DFT results

When one Hf atom on free-standing graphene with a six-atom hole (one ring) whose 6 rim atoms each carry one F (at the transition state for passing through) is calculated with r2SCAN+rVV10, the atom-to-midplane distance of the sheet is 1.94 Å, the Bader charge of Hf is 1.33 e, the Hf magnetic moment (Hirshfeld) is 1.38 μ_B, the N↑ − N↓ is 2 μ_B, the shortest Hf–F distance d_min is 2.06 Å and the shortest Hf–C distance d_min is 2.07 Å.

When one S atom on free-standing monolayer 1H-MoS2 with two S vacancies, one in each face and as close as they can be (where it lands) is calculated with r2SCAN+rVV10, the distance to the membrane center plane is 1.62 Å, the Bader charge on S is -0.67 e, the S magnetic moment integrated in the PAW sphere is 0.00 μ_B, the minimum guest-to-sheet sulfur–molybdenum distance r_min is 2.37 Å, the maximum atomic displacement in the sheet is 0.16 Å and the total m_spin is 0.00 μ_B.

We ran r2SCAN+rVV10 on one Sr atom on suspended single-layer 1T-ZrS2 with a closest-spaced pair of V_S, one per face (at the transition state for passing through) and found that its atom-to-midplane distance of the sheet is 0.37 Å, its Bader charge of Sr is 1.53 e, its Sr magnetic moment (Hirshfeld) is 0.03 μ_B, its N↑ − N↓ is 2 μ_B, its shortest Sr–S distance d_min is 2.78 Å and its shortest Sr–Zr distance d_min is 3.55 Å.

We ran r2SCAN+rVV10 on one Se atom on free-standing graphene with a divacancy (where it lands) (remark: bonds of the sheet break open) and found that its distance to the membrane center plane is 0.48 Å, its Bader charge on Se is 0.85 e, its Se magnetic moment integrated in the PAW sphere is 0.00 μ_B, its minimum guest-to-sheet selenium–carbon distance r_min is 1.96 Å, its maximum atomic displacement in the sheet is 0.52 Å and its total m_spin is 0.00 μ_B.

We ran r2SCAN+rVV10 on one carbon atom on suspended defect-free monolayer 1H-WS2 (at the transition state for passing through) (remark: the top is a crossing of two spin states, not a saddle) and found that its distance to the membrane center plane is 2.56 Å, its Bader charge on C is -0.38 e, its C magnetic moment integrated in the PAW sphere is 0.00 μ_B, its minimum guest-to-sheet carbon–sulfur distance r_min is 1.69 Å, its minimum guest-to-sheet carbon–tungsten distance r_min is 2.55 Å and its maximum atomic displacement in the sheet is 0.20 Å.